- gas-phase oxidative-addition pathway from CuCl + HBr to CuHBrCl: ωB97X-D3(BJ) (remark: a species has a lower, rearranged form; a species is a high-lying triplet, not what would really form) net atomic charge of Cu in the product from Hirshfeld population analysis 0.44 e